Within r2SCAN, Mg2Y3Al (P-3m1) is found to have an average DOS within approximately ±0.4 eV of the Fermi level of 0.794 states/eV per atom.
Within rVV10, HfZrTaTeSe5 (Cm) is found to have an average DOS within approximately ±0.4 eV of the Fermi level of 0.414 states/eV per atom and a HfZrTaTe6–HfZrTaSe6 mixing energy (Cm endmembers as reference) of 10.85 meV per atom.
Within PBEsol, barium at the hafnium position (12-fold site) in Hf5Te4 (I4/m) (substituted fraction x = 1/15) is found to have an average DOS within approximately ±0.4 eV of the Fermi level of 0.577 states/eV per atom.
Within r2SCAN+D3(BJ), ZrSnS2Te2 (P-3m1) is found to have an average DOS within approximately ±0.4 eV of the Fermi level of 0.376 states/eV per atom.
A neutral vacant barium site (site 3 of 3) in Ba3LaS4 (P2/c) (32 atoms per supercell) was studied in HSE12, where its average DOS within approximately ±0.4 eV of the Fermi level equals 0.205 states/eV per atom.
Within r2SCAN+rVV10, tin at the germanium position in Heusler FeCo2Ge (substituted fraction x = 1/8) is found to have an average DOS within approximately ±0.4 eV of the Fermi level of 0.257 states/eV per atom, a spin polarization near E_F of 14.82 %, a total magnetization of the cell of 47.99 μB and a maximum local spin moment of 3.155 μB.
Ga substituting for Si (site 1 of 3) in Ti3Mo2Si3C8 (P3m1) (16.7% Ga) was studied in HISS, where its average DOS within approximately ±0.4 eV of the Fermi level equals 0.235 states/eV per atom.
Hf5Si3 (P63/mcm) was studied in HSE06, where its average DOS within approximately ±0.4 eV of the Fermi level equals 0.344 states/eV per atom.
Within optPBE-vdW, a neutral vacant tantalum site (site 2 of 2) in V3Ta2NbC6 (P4mm) (48 atoms per supercell) is found to have an average DOS within approximately ±0.4 eV of the Fermi level of 0.481 states/eV per atom.
Within PBEsol, a neutral vacant boron site (7-fold site) in VB3 (C2/m) (24 atoms per supercell) is found to have an average DOS within approximately ±0.4 eV of the Fermi level of 0.283 states/eV per atom.
Mg3Hf3Zr (P63/m) was studied in r2SCAN, where its average DOS within approximately ±0.4 eV of the Fermi level equals 0.807 states/eV per atom.
Within HSE06, tungsten at the silicon position in Co3Si (P63/mmc) (substituted fraction x = 1/6) is found to have an average DOS within approximately ±0.4 eV of the Fermi level of 0.521 states/eV per atom.